At the r2SCAN+rVV10 with HSE06 band edges level, AlGaN<sub>2</sub> (100) (Pmc2<sub>1</sub>) [wurtzite (11-20)] contacted by TmMg (110) (Pm-3m), fit 3 (remark: this method failed a lab check: a barrier's change between two metals on one substrate; 4f levels left out) shows an E<sub>c</sub> − E<sub>F</sub> at the interface of 1.78 eV and an E<sub>F</sub> − E<sub>v</sub> at the interface of 2.61 eV.
At the r2SCAN with HSE06 band edges level, the interface between Ag and InGaAs<sub>2</sub> (110) (remark: this method failed a lab check: a barrier's change between two contacts on one III–V crystal; this method failed a lab check: a barrier's change between two nitrides or other such compounds on Si or Ge) shows an E<sub>c</sub> − E<sub>F</sub> at the interface of 0.156 eV and an E<sub>F</sub> − E<sub>v</sub> at the interface of 0.363 eV.
At the r2SCAN+rVV10 with HSE06 band edges level, InGaO<sub>3</sub> (11-20) (P6<sub>3</sub>/mmc) contacted by NiAl (110) (Pm-3m) (remark: this method failed a lab check: a barrier's change between two metals on one substrate) shows an E<sub>c</sub> − E<sub>F</sub> at the interface of -0.0914 eV and an E<sub>F</sub> − E<sub>v</sub> at the interface of 3.39 eV.
According to r2SCAN+rVV10 with HSE06 band edges, Ag<sub>2</sub>ZnSnS<sub>4</sub> (103) (I-42m) contacted by Sc<sub>2</sub>C (01-11) (P-3m1) (remark: this method failed a lab check: a barrier's change between two metals on one substrate) has an E<sub>c</sub> − E<sub>F</sub> at the interface of 0.103 eV and an E<sub>F</sub> − E<sub>v</sub> at the interface of 1.22 eV.
According to r2SCAN+rVV10 with HSE06 band edges, Pbam Ru5Si3(010) on I4/mmm SnF4(001), fit 2 (remark: this method failed a lab check: a barrier's change between two metals on one substrate) has an E<sub>c</sub> − E<sub>F</sub> at the interface of 0.159 eV and an E<sub>F</sub> − E<sub>v</sub> at the interface of 5.38 eV.
According to r2SCAN+rVV10 with HSE06 band edges, LaGaO<sub>3</sub> (100) (Pnma) contacted by Pt (110) (Fm-3m), fit 2 (remark: this method failed a lab check: a barrier's change between two metals on one substrate) has an E<sub>c</sub> − E<sub>F</sub> at the interface of 3.04 eV and an E<sub>F</sub> − E<sub>v</sub> at the interface of 2.47 eV.
At the r2SCAN+rVV10 with HSE06 band edges level, P4/mmm BaNb7O9(001) on I4/mcm Ba3TiS5(001) (remark: this method failed a lab check: a barrier's change between two metals on one substrate) shows an E<sub>c</sub> − E<sub>F</sub> at the interface of 0.365 eV and an E<sub>F</sub> − E<sub>v</sub> at the interface of 1.84 eV.
According to r2SCAN+rVV10 with HSE06 band edges, AlSb (110) (F-43m) contacted by Cu<sub>2</sub>GeTe<sub>3</sub> (010) (Imm2) (remark: this method failed a lab check: a barrier's change between two metals on one substrate) has an E<sub>c</sub> − E<sub>F</sub> at the interface of 1.47 eV and an E<sub>F</sub> − E<sub>v</sub> at the interface of 0.0835 eV.
At the r2SCAN+rVV10 with HSE06 band edges level, In<sub>2</sub>O<sub>3</sub> (100) (Ia-3) contacted by TiSi (210) (Pnma), fit 2 (remark: this method failed a lab check: a barrier's change between two metals on one substrate) shows an E<sub>c</sub> − E<sub>F</sub> at the interface of -0.514 eV and an E<sub>F</sub> − E<sub>v</sub> at the interface of 3.12 eV.
According to r2SCAN with HSE06 band edges, the interface between Rh<sub>2</sub>Si and Si (001) has an E<sub>c</sub> − E<sub>F</sub> at the interface of 0.620 eV and an E<sub>F</sub> − E<sub>v</sub> at the interface of 0.499 eV.
At the r2SCAN+rVV10 with HSE06 band edges level, SnO<sub>2</sub> (100) (P4<sub>2</sub>/mnm) contacted by Ti<sub>2</sub>AlN (0001) (P6<sub>3</sub>/mmc) (remark: this method failed a lab check: a barrier's change between two metals on one substrate) shows an E<sub>c</sub> − E<sub>F</sub> at the interface of -0.531 eV and an E<sub>F</sub> − E<sub>v</sub> at the interface of 3.38 eV.
According to r2SCAN with HSE06 band edges, the interface between VSi<sub>2</sub> and SiGe (110) has an E<sub>c</sub> − E<sub>F</sub> at the interface of 0.728 eV and an E<sub>F</sub> − E<sub>v</sub> at the interface of 0.306 eV.
According to r2SCAN+rVV10 with HSE06 band edges, BeS (110) (F-43m) contacted by Pt (110) (Fm-3m) (remark: this method failed a lab check: a barrier's change between two metals on one substrate) has an E<sub>c</sub> − E<sub>F</sub> at the interface of 2.12 eV and an E<sub>F</sub> − E<sub>v</sub> at the interface of 1.96 eV.
At the r2SCAN+rVV10 with HSE06 band edges level, GaP (110) (F-43m) contacted by TaGe<sub>2</sub> (10-10) (P6<sub>2</sub>22) (remark: this method failed a lab check: a barrier's change between two metals on one substrate) shows an E<sub>c</sub> − E<sub>F</sub> at the interface of 1.43 eV and an E<sub>F</sub> − E<sub>v</sub> at the interface of 0.783 eV.
At the r2SCAN+rVV10 with HSE06 band edges level, SrTiO<sub>3</sub> (100) (Pm-3m) contacted by YSi<sub>2</sub> (10-10) (P6/mmm), fit 4 (remark: this method failed a lab check: a barrier's change between two metals on one substrate) shows an E<sub>c</sub> − E<sub>F</sub> at the interface of 0.163 eV and an E<sub>F</sub> − E<sub>v</sub> at the interface of 3.17 eV.
According to r2SCAN+rVV10 with HSE06 band edges, CaO<sub>2</sub>H<sub>2</sub> (0001) (P-3m1) contacted by Zr<sub>2</sub>InN (0001) (P6<sub>3</sub>/mmc) (remark: this method failed a lab check: a barrier's change between two metals on one substrate) has an E<sub>c</sub> − E<sub>F</sub> at the interface of 1.52 eV and an E<sub>F</sub> − E<sub>v</sub> at the interface of 4.62 eV.